Calculated properties

CoCrAs2(100) [Pmn2_1], 5.2 Å film / HSE06 (remark: doubtful: it includes the strain energy of another functional's geometry) / specific surface energy 1.22 J/m2
Cd2HgS2Se [Cmc2_1] / LDA / hole eff. mass (directional harmonic avg.) 0.182 m_0
ordered ZnSiP0.5Sb1.5 [C2] / PBEsol+D3(BJ) / hole eff. mass (directional harmonic avg.) 0.144 m_0
ordered W0.75Mo0.25STe, Cl atom occupying a S lattice site (site 2 of 2) in a sheet, 1 in 12 / HSE06 (remark: doubtful) / E_vac − E_F 3.86 eV
ordered Hf1.5Zr0.5BiAs(11-20) [P3m1], 7.8 Å film / WC / electronic DOS in a window of about ±0.2 eV centered on the Fermi energy 0.701 states/eV per atom
Ir4CuAl5 [P4/mmm], Au substituting for Cu, 1 in 4 / PBEsol / electronic DOS in a window of about ±0.4 eV centered on the Fermi energy 0.244 states/eV per atom
BaLa2O4 [Cmcm], P atom occupying an O lattice site (next to 2 Ba and 2 La), 12.5% P / optPBE-vdW (remark: doubtful) / net spin magnetic moment per cell 0.143 Bohr magnetons / highest spin magnetic moment among all atomic sites 0.050 Bohr magnetons
TiNbAl6 [C2/m] / PET-OMat-S (machine-learned potential) (remark: without LO-TO splitting) / maximum zone-center phonon frequency (no LO-TO splitting) 342 1/cm
ordered PbSe0.25Te0.75 [P-1], Al atom occupying a Pb lattice site (next to 1 Se and 5 Te), 1 in 16 / r2SCAN / energy of substitution 1.02 eV
Hf3MoC4 [P-1], N atom occupying a C lattice site (next to 5 Hf and 1 Mo), 1 in 16 / r2SCAN+SOC (remark: doubtful: it includes the strain energy of another functional's geometry) / energy of substitution -1.78 eV
Cs2YbCl4 [I4/mmm] / PET-OMat-S (machine-learned potential) / second-order elastic constant C44 4.23 GPa / Poisson's ratio (Voigt–Reuss–Hill average) 0.328 / polycrystalline P-wave velocity 2.507 km s⁻¹ / transverse sound velocity v_t of the polycrystalline aggregate 1.267 km s⁻¹ / Debye temperature derived from elastic moduli 129.2 K
YLu3Si4 [Cm] / PBEsol / heat of formation -0.87 eV per atom